- solid W(C9H14N2)(CO)5 (C9H14N2 has SMILES C=CCN1[C-]=[N+](CC=C)CC1), molecular crystal, space group P21/c, 4 formula units per primitive cell: r2SCAN-D4//rev-vdW-DF2 (remark: the same calculation in rev-vdW-DF2 missed its lab check on differences between like compounds; melting and decomposition are ignored; this method overstates metal-organics' vapor pressures, on average over tenfold) log10 of the vapor pressure in Pa (25 °C) -2.0, log10 of the vapor pressure in Pa (75 °C) 1.0, log10 of the vapor pressure in Pa (125 °C) 3.2, log10 of the vapor pressure in Pa (175 °C) 4.9, sublimation temperature at a vapor pressure of 1 Torr 373 K
- solid C4N4S4Si (SMILES S=C=N[Si](N=C=S)(N=C=S)N=C=S), molecular crystal, space group I41/a, Z = 8 in the primitive cell: PBE0-D4//rev-vdW-DF2 (remark: the same calculation in rev-vdW-DF2 missed its lab check on differences between like compounds; melting and decomposition are ignored; a very soft mode may overstate the entropy and pressure) log10 of the vapor pressure in Pa (25 °C) -2.1, log10 of the vapor pressure in Pa (75 °C) 0.9, log10 of the vapor pressure in Pa (125 °C) 3.1, sublimation temperature at a vapor pressure of 1 Torr 374 K
- solid Gd(C12H22NO2)3 (C12H22NO2 has SMILES CCC(C=C([O-])C(C)(C)C)=NCCOC), hypothetical molecular crystal built by substitution into the Nd analogue's structure, P1̄, 2 f.u. per primitive cell: PBE0-D4//rev-vdW-DF2 (remark: the same calculation in rev-vdW-DF2 missed its lab check on differences between like compounds; melting and decomposition are ignored; this method overstates metal-organics' vapor pressures, on average over tenfold) log10 of the vapor pressure in Pa (25 °C) -5.8, log10 of the vapor pressure in Pa (225 °C) 4.3, log10 of the vapor pressure in Pa (275 °C) 5.6, log10 of the vapor pressure in Pa (325 °C) 6.8, sublimation temperature at a vapor pressure of 1 Torr 435 K
- solid Cu(C8H23Si3)(C11H20N2) (C8H23Si3 has SMILES CC[Si-]([Si](C)(C)C)[Si](C)(C)C, C11H20N2 has SMILES CC(C)(C)n1[c-][n+](C(C)(C)C)cc1), molecular crystal, space group P1̄, Z = 2 in the primitive cell: PBE0-D4//rev-vdW-DF2 (remark: the same calculation in rev-vdW-DF2 missed its lab check on differences between like compounds; melting and decomposition are ignored; this method overstates metal-organics' vapor pressures, on average over tenfold) log10 of the vapor pressure in Pa (25 °C) -3.2, log10 of the vapor pressure in Pa (125 °C) 2.5, log10 of the vapor pressure in Pa (175 °C) 4.3, log10 of the vapor pressure in Pa (225 °C) 5.8, sublimation temperature at a vapor pressure of 1 Torr 390 K
- solid Mn2(C4H14NSi2)4 (C4H14NSi2 has SMILES C[SiH](C)[N-][SiH](C)C), molecular crystal, space group P-1, 1 formula unit per primitive cell: r2SCAN+rVV10//rev-vdW-DF2 (remark: the same calculation in rev-vdW-DF2 missed its lab check on differences between like compounds; melting and decomposition are ignored; the crystal's bond lengths may be wrong, to judge by measurements; a very soft mode may overstate the entropy and pressure) log10 of the vapor pressure in Pa (25 °C) -8.6, log10 of the vapor pressure in Pa (150 °C) -0.1, log10 of the vapor pressure in Pa (200 °C) 2.1, log10 of the vapor pressure in Pa (250 °C) 3.8, sublimation temperature at a vapor pressure of 1 Torr 474 K
- solid In(tBu)3, molecular crystal, space group P21/c, Z = 4 in the primitive cell: r2SCAN+rVV10//rev-vdW-DF2 (remark: the same calculation in rev-vdW-DF2 missed its lab check on differences between like compounds; melting and decomposition are ignored; a very soft mode may overstate the entropy and pressure) log10 of the vapor pressure in Pa (0 °C) -1.3, log10 of the vapor pressure in Pa (25 °C) 0.2, log10 of the vapor pressure in Pa (50 °C) 1.5, log10 of the vapor pressure in Pa (100 °C) 3.6, sublimation temperature at a vapor pressure of 1 Torr 337 K
- solid Cr(C4H6)(CO)4 (C4H6 has SMILES C=CC=C), molecular crystal, space group P-1, 2 formula units per primitive cell: rev-vdW-DF2 (remark: this method missed its lab check on differences between like compounds; melting and decomposition are ignored; this method overstates metal-organics' vapor pressures, on average over tenfold; this functional's sublimation energies depend on the pseudopotentials) log10 of the vapor pressure in Pa (-25 °C) -1.2, log10 of the vapor pressure in Pa (25 °C) 1.6, log10 of the vapor pressure in Pa (75 °C) 3.6, sublimation temperature at a vapor pressure of 1 Torr 309 K
- solid Mn(C2H12B2N)2 (C2H12B2N has SMILES [BH3-][N+]([BH3-])(C)C), molecular crystal, space group I-42d, 4 formula units per primitive cell: rev-vdW-DF2 (remark: this method missed its lab check on differences between like compounds; melting and decomposition are ignored; this method overstates metal-organics' vapor pressures, on average over tenfold; this functional's sublimation energies depend on the pseudopotentials) log10 of the vapor pressure in Pa (25 °C) -1.4, log10 of the vapor pressure in Pa (50 °C) -0.1, log10 of the vapor pressure in Pa (100 °C) 1.9, log10 of the vapor pressure in Pa (150 °C) 3.5, sublimation temperature at a vapor pressure of 1 Torr 379 K